Ru(cyclo[CH2CHCHCHCHCH])(C6H6) adsorbed on Al-terminated RuAl(100); r²SCAN+rVV10//rev-vdW-DF2 (remark: the same calculation in rev-vdW-DF2 missed its lab check; some starts fell apart, so it may be short-lived); formation energy with Ru(s), CH4(g) and H2(g) as reference states 14.14 eV